First-principles data

Formula, Case, Functional, Remark, Result
α-cristobalite SiO2(101) with 4.9 single silanols per nm², "band of the bend of OH bonded to Si (mixed with the Si-O stretch of OH bonded to Si; the 2nd highest in wavenumber of 3 such; one mode per cell) at the reacting site before the step Sn-O-H* + HfCl4 → Sn-O-HfCl3* + HCl (earlier: SnCl4 binds at O-H and loses Cl as HCl, then H2O replaces the grafted group's Cl with OH, releasing HCl (three times)), 1.6 nm² cell", r2SCAN+rVV10, such values missed their lab check in r2SCAN+rVV10, harmonic normal-mode frequency 992 cm⁻¹
"Si(111), with one OH on each top Si atom", "band of the Si-O stretch of OH bonded to Si (5 modes per cell) at the reacting site before the step O-H* + MoO2Cl2 → O-MoO2Cl* + HCl, 1.2 nm² cell", r2SCAN+rVV10, an idealized termination, harmonic vibrational frequency (intensity-weighted average) 834 cm⁻¹; harmonic frequency of the deuterated isotopologue (D replacing H) 834 cm⁻¹
Ru(0001) with no preadsorbed species, "band of the antisymmetric C-H stretch of CH3 bonded to three Ru (4 modes per cell) at the reacting site before the step AlMe2* → AlMe* + Me* (earlier: AlMe3 monomer dissociates at its bond to Me), A_cell = 1.0 nm²", rev-vdW-DF2, "such values missed their lab check in r2SCAN+rVV10; one Me had left the Al atom beforehand, which the equation doesn't show; other bonds also changed, which the equation doesn't show", harmonic vibrational frequency (intensity-weighted average) 2751 cm⁻¹
amorphous InGaZnO4 surface carrying 6.9 × 10¹⁴ OH/cm², "band of the bend of OH bonded to Al (one mode per cell) at the reacting site after the step O-AlMe(OiPr)* + H2O → O-Al(OH)(OiPr)* + CH4 (earlier: AlMe2(OiPr) monomer binds at O-H and loses Me as CH4), A_cell = 1.2 nm²", DFT (PBEsol), "such values missed their lab check in r2SCAN+rVV10; one small patch, and a learned potential made the glass; the product may have lower forms", harmonic normal-mode frequency 629 cm⁻¹
4H-silicon carbide, "Cl–Si defect pair (Cl(C)–Si(C)), 4H polytype, charge +2, Cs symmetry, local vibrational mode: the highest of 2, in a phonon gap", r2SCAN meta-GGA, "its lab check passed, but had no case like this", mode frequency (harmonic) 700 cm⁻¹; wavenumber ν̃ in the harmonic approximation (Si-30 replacing Si-28 on the defect's Si site) 689 cm⁻¹